tetragonal Li4Sr3PbN4 in I-42m, no. 121; GGA-PBE (remark: doubtful: the cell and its end members may not have kept one structure); energy of mixing ΔE_mix (reference states: LiSrN and LiPbN, both in space group P42/mmc): -20.53 meV/atom